Calculated properties

Task: estimate the DFT-LDA result for CsRbGeBr2Cl2 (I4mm).
Answer: elastic Debye temperature θD 134.7 K